According to RPBE, interstitial H at the (101) twin grain boundary in C54-phase TiSi2 (1 solute atom per 0.80 nm², axes chosen with a < b < c) (remark: not checked against measurements) has a change in ideal work of separation per segregant atom, Rice-Wang thermodynamic model, segregant at its most favourable site on either fracture surface (negative if embrittling) of -1.03 eV.
According to HSE06-D3(BJ)//r2SCAN+rVV10, the reaction H(g) + SiH3* → SiH2* + H2(g) (abstraction by a radical) at a surface C atom at a step's edge on otherwise hydrogen-terminated 4H-SiC(0001) surface with steps one bilayer high (H on an adjacent C, 2.62 nm² surface cell) (remark: not checked against measurements) has a reaction energy from separated reactants to separated products of -0.62 eV, an energy of reaction from isolated reactants to adsorbed products, before any product desorbs of -0.67 eV and a ΔE_des of the gaseous product of 0.04 eV.
According to DFT-r2SCAN, an O atom (bonded to 1 In, 1 Ga and 1 Zn; 3.32 Å from the defect) at interstitial H (charge -1; as a hydroxyl; nearest metals Ga at 2.4 Å, In at 2.7 Å, In at 2.9 Å, Zn at 2.9 Å and In at 3.1 Å) in amorphous indium gallium zinc oxide with an atomic ratio of In:Ga:Zn = 2:1:1 (remark: such values missed their lab check; a learned potential made the glass; the structure isn't a minimum in HSE06; it may ionize in a larger cell; metals trap two of the electrons, and in HSE06 such forms are almost never as stable as charge +1; includes a lasting rearrangement of the glass) has a ¹⁷O QCC (C_Q) of 5.48 MHz and an EFG asymmetry parameter η of 0.29.
According to r2SCAN+rVV10, a surface Al atom (bonded to 3 O, and to O of the adsorbate; 0.3 Å above the adsorbate-free surface's top heavy atom) beside intact adsorbed iPrOH on Al2O3(0001) (α phase, clean surface) (adsorbed at a surface density of 0.73 × 10¹⁴ per cm²) has a shortest Al–O bond length of 1.71 Å, a longest Al–O bond length of 1.72 Å and an Al(surface)-O(adsorbate) bond distance of 1.89 Å.
According to transition-state theory on ωB97M(2)//PBE0-D3(BJ), the gas-phase reaction Mo(iPr-amd)3 + NH3 → Mo(NH2)(iPr-amd)2 + HiPr-amd (iPr-amd: N,N'-diisopropylacetamidinato) (remark: not checked against measurements; the saddle lies below the separated products; a ground state's spin is unsure; the barrier from the reactants' complex may be much higher) has a log10 of the rate per molecule in s⁻¹ at a co-reactant partial pressure of 100 Pa and 200 °C of -2.9, a log10 of the rate per molecule in s⁻¹ at a co-reactant partial pressure of 100 Pa and 300 °C of -0.9 and a log10 of the rate per molecule in s⁻¹ at a co-reactant partial pressure of 100 Pa and 400 °C of -0.5.
At the ωB97M(2) with measured sublimation enthalpies and rev-vdW-DF2's formation energy of the solid level, the reaction Ir(C2H4)2Cp(g) + AlCl3(g) + 2 H2(g) → IrAl(s) + CpH(g) + 2 C2H4(g) + 3 HCl(g) (remark: the same calculation in ωB97M-V missed its lab check) shows a reaction enthalpy at 298 K of 2.16 eV.
According to transition-state theory on rev-vdW-DF2//r2SCAN+rVV10, the reaction OH* + Si(nBu)(OH)3 → C4H11O3Si* + H2O (Si(nBu)(OH)3 = butyltrihydroxysilane) on SiOCH model surface of methylated a-SiO2 (2.8 Si-CH3/nm², 1.4 OH/nm²) (cell footprint 1.45 nm², gas pressure set to 10 Pa) (remark: this method missed its lab check on sticking probabilities; one patch of a glass that a learned potential made; the slab may have a lower form; with estimated vibrations) has a log₁₀ of the net reaction rate per surface site (s⁻¹) at 150 °C, side reactions ignored of -8.0, a log₁₀ of the net reaction rate per surface site (s⁻¹) at 250 °C, side reactions ignored of -7.1, a log₁₀ of the net reaction rate per surface site (s⁻¹) at 350 °C, side reactions ignored of -6.5 and a log₁₀ of the net reaction rate per surface site (s⁻¹) at 450 °C, side reactions ignored of -6.0.
At the ωB97M(2) with measured sublimation enthalpies and rev-vdW-DF2's formation energy of the solid level, the reaction 3 Ir(C2H4)2Cp(g) + 10 SiH2I2(g) → Ir3Si5(s) + 3 CpH(g) + 5 SiI4(g) + 6 C2H4(g) + 17/2 H2(g) (remark: the same calculation in ωB97M-V missed its lab check) shows a reaction enthalpy at 298 K of -2.97 eV.
According to DFT-r2SCAN, Mg substituting for Ru at the (10-11) coherent twin boundary in Ru (P6_3/mmc) has a Bader charge of Mg at the tighter fault-plane site of 1.58 e, a d_NN(Mg), tighter site in the fault plane of 2.582 Å, a Bader charge of Mg far from the fault of 1.60 e, a nearest-neighbor distance of Mg far from the fault of 2.692 Å and a relaxation volume far from the fault of 2.5 Å3.
At the LAK on r2SCAN geometries level, an O atom (bonded to 3 In and 1 Zn; 3.71 Å from the defect) at an O vacancy (charge +2; the missing O was bonded to 1 In, 1 Ga and 2 Zn; nearest metals In at 2.3 Å, Zn at 2.4 Å, Zn at 2.5 Å, Ga at 3.1 Å and Zn at 3.2 Å) in amorphous indium gallium zinc oxide with an atomic ratio of In:Ga:Zn = 4:1:1 (remark: such values missed their lab check; a learned potential made the glass; includes a lasting rearrangement of the glass; the sign means little, as η is near 1) shows a ¹⁷O QCC (C_Q) of -2.42 MHz.
At the scalar-relativistic LDA level, the N + N system (two neutral atoms in free space) (energies in the center-of-mass system, collision at zero impact parameter, lowest state found) (remark: not checked against measurements) shows a classical turning point at 1000 eV of 0.2182 Å and a classical turning point at 3000 eV of 0.1188 Å.
At the r2SCAN+rVV10 level, one Ar atom in fluorosilicate glass (SiOF) with 7% F (modelled as Si36F8O68) (at one cell's bottleneck, in a ring of 11 Si and 11 O atoms, centred 2.1 Å from the nearest atom of the undisturbed glass, closest contact Ar to O 2.78 Å) (remark: not checked against measurements; the glass is a bond-switching model) shows a permeation barrier (highest point on the lowest-barrier path through the glass, relative to the free gas) of 0.64 eV, a diffusion energy barrier ΔE_diff (top of the easiest pathway through the glass, with the lowest-energy site as zero) of 0.90 eV and a change in the permeation barrier due to zero-point motion of 0.02 eV.
According to B2GP-PLYP-D3(BJ)//ωB97X-D3(BJ), Ta(NH2)(g) + e⁻ → Ta(g) + NH2⁻(g) (remark: not checked against measurements; spin-contaminated; an atom's spin-orbit lowering may be too small) has a minimum energy thermochemically required for the reaction at 0 K of 3.26 eV.
At the PBE0-D3(BJ)//ωB97X-D3(BJ) level, the gas-phase ligand exchange CuCl + Al(N(CH3)2)3 → Cu(N(CH3)2) + Al(N(CH3)2)2Cl (remark: not checked against measurements) shows a ΔH_rxn at 298 K of 62.4 kJ mol⁻¹.
At the HSE06 on r2SCAN geometries level, an O atom (bonded to 4 Zn at 1.90 to 2.05 Å) in amorphous In-Zn oxide (In:Zn = 1:3) (defect-free, quenched sample 4) (remark: such values missed their lab check; a learned potential made the glass) shows a ¹⁷O QCC (C_Q) of 1.72 MHz.
According to DFT-r2SCAN, a Zn atom (bonded to 4 O; 2.31 Å from the defect) at interstitial H (charge -1; as a hydroxyl; nearest metals Zn at 2.3 Å, Ga at 2.3 Å, Ga at 2.5 Å, Ga at 2.6 Å and Zn at 2.9 Å) in non-crystalline InGaZnO4 (remark: not checked against measurements; a learned potential made the glass; it may ionize in a larger cell; metals trap two of the electrons, and in HSE06 such forms are almost never as stable as charge +1; without the cell's charged background, about 0.2 eV higher per unit of positive charge; with the core hole its sign may differ) has an initial-state ΔBE(Zn 1s) vs. the Zn mean in the defect-free film of 0.32 eV and a defect-induced initial-state shift in the Zn 1s binding energy of the same atom of 0.57 eV.
At the HSE06 (partly with r2SCAN force constants) + T-matrix and Boltzmann transport level, Br on C's site in C (Fd-3m) (charge +1, no free-carrier scattering) (remark: the same calculation in r2SCAN missed its lab check on dopants that give free carriers; from a small supercell, whose images affect the defect strongly; the force constants are rough) shows a critical defect concentration for a 10% drop in κ_L at 300 K of 7.9e+17 cm⁻³ and a critical defect concentration for a 50% drop in κ_L at 300 K of 1.2e+19 cm⁻³.
According to r2SCAN+rVV10, a coherent epitaxial Re film on Pt(110) (3 atomic layers thick) (remark: the program warned about an electronic state; the slab's magnetism may be an artefact) has a workfunction of 4.53 eV, a shortest bond from the contact layer to a substrate Pt atom of 2.77 Å, a net Bader charge per atom of the first layer of 0.47 e, a surface-layer spin moment per atom, magnitude, from Hirshfeld analysis of 0.01 μB and a top-layer d-band center, ε_d − E_F of -0.80 eV.
At the rev-vdW-DF2//r2SCAN+rVV10 level, the reaction BuSH → SBu* + H* (by S-H scission, on the surface's metal atoms; BuSH = butanethiol) on W(110) with a (2×1) array of threefold-coordinated O adatoms at a coverage of 0.5 ML (supercell area of 1.13 nm²) (remark: not checked against measurements) shows a reaction energy from the separated reactants to the adsorbed products, with the surface annealed of -2.39 eV.
According to transition-state theory on ωB97M-V//r2SCAN+rVV10 with a CCSD(T) cluster correction, the etch step (*Ge)2Ge(OH)2 + H2O(g) + H2O(g) → (*Ge)Ge(OH)3 + *GeH + H2O(g) (H2O breaking the Ge-Ge back bond, with a second H2O as the proton's relay; once the site has reacted with 1 H2O) on Si0.5Ge0.5(100)-2×1 capped with one H per dimer atom (cell area 1.22 nm²) (remark: r2SCAN+rVV10 missed its lab check on barriers; a lower path may exist; one random arrangement of the alloy) has a log10(k/s⁻¹) from the adsorbed state at 25 °C of -28.1, a log10(k/s⁻¹) from the adsorbed state at 250 °C of -10.9 and a log10(k/s⁻¹) from the adsorbed state at 600 °C of -1.7.
At the r2SCAN+rVV10 level, monoclinic (P21/c) HfO2 with Y on 6.25% of the cation sites and Ta on 6.25% of the cation sites (clamped to the polar phase's (001) plane at 0% biaxial strain, in its own lowest orientation, one quasi-random Hf28Y2Ta2O64 cell) shows an effective number of nearest neighbors of O of 3.4 and an average length of bonds to O of 2.124 Å.
At the DFT-r2SCAN level, an added nitrogen atom in amorphous Ti42Si8N50 (mean value for the set of cells) (remark: not checked against measurements; the glass itself settled at a site, which makes this unsure; a most stable site has a host atom moved to another place, and a lower one may have been missed; exchange with the host's own atoms wasn't searched, and may be easier; a learned potential made the glass) shows a zero-point correction to the activation energy of diffusion of -0.03 eV.
According to harmonic transition-state theory on r2SCAN+rVV10//rev-vdW-DF2, the reaction Pt(cyclo[CH2CH2CHCHCH2CHCHCH])* → Pt* + cyclo[CH2CH2CHCHCH2CHCHCH]* on Si-terminated PtSi(011) (axes b < a < c) (remark: the same calculation in rev-vdW-DF2 missed its lab check on barriers; the surface itself rearranges; a much lower path may exist; no saddle, and the path may rise further) has a log₁₀(k_−1/s⁻¹), reverse step, per site with θ = 1 for each reacting adsorbate, T = 300 °C of 9.3.
At the PBEsol on r2SCAN geometries level, a-SiO2 (1 OH : 6 Si) with a single Cu interstitial (charge state 0, averaged over the lowest-energy site in each cell) (remark: not checked against measurements; the glass is a bond-switching model) shows an insertion energy relative to bulk Cu of 3.07 eV and a solution energy relative to a free Cu atom of -1.01 eV.